DFT results

[rev-vdW-DF2] SiH2CH3* fragmentation step giving CH3* + SiH2* on an Ru(0001) slab (remark: not checked against measurements; a bond is so stretched that an adsorbate may be little more than its pieces): ΔrE for separately adsorbed species = 0.38 eV
[optB88-vdW//rev-vdW-DF2] the reaction Mo(Cp)* + H* → Mo* + CpH* on Mo(110) (remark: this method puts whole depositions too far uphill): ΔrE for separately adsorbed species = 0.59 eV